DFT results

Al/Ta co-substituted Pca2₁ ZrO2 (Al on 12.5% of cation sites, Ta on 12.5% of cation sites), stress-free, one quasi-random Zr24Al4Ta4O64 cell, single domain, axis 1 the long one and 3 along the polarization as counted from fluorite / DFT-r2SCAN (remark: not checked against measurements; uncertain, as one strain is very soft) / d33 -4.2 pm/V / d31 -21.3 pm/V / d32 -1.1 pm/V / d15 -20.6 pm/V / d24 6.5 pm/V
amorphous InGaZnO4, O atom (bonded to 1 In, 1 Ga and 1 Zn; 2.42 Å from the defect) at an O vacancy (charge 0; the missing O was bonded to 2 Ga and 1 Zn; nearest metals Ga at 1.3 Å, Zn at 1.9 Å, Ga at 2.5 Å, Ga at 3.1 Å and Zn at 3.4 Å) / DFT-r2SCAN (remark: not checked against measurements; a learned potential made the glass; with the core hole its sign may differ) / initial-state O 1s core-level shift (CLS) from the mean O binding energy in the defect-free film -0.38 eV / initial-state chemical shift of the O 1s XPS binding energy from the same atom's defect-free value -0.24 eV
TiCp(OMe)3 adsorbed on α-cristobalite SiO2(101) with 4.9 single silanols per nm², coverage 0.61 per nm², intact / r²SCAN+rVV10 / deformation energy of the surface 0.38 eV / adsorbate deformation energy 0.14 eV / E_int between the deformed adsorbate and surface -1.77 eV / adsorption energy contribution from nonlocal vdW correlation -0.45 eV
loss of one I atom from adsorbed SiBrI3 to the surface, forming SiBrI2* and I*, on Si-terminated WSi2(112) in the tetragonal phase / harmonic transition-state theory on optB88-vdW//rev-vdW-DF2 (remark: the same calculation in rev-vdW-DF2 missed its lab check on barriers; an adsorbate has partly split) / lg(k_fwd/s⁻¹) at 200 °C 11.3 / lg(k_fwd/s⁻¹) at 300 °C 11.4 / lg(k_fwd/s⁻¹) at 400 °C 11.5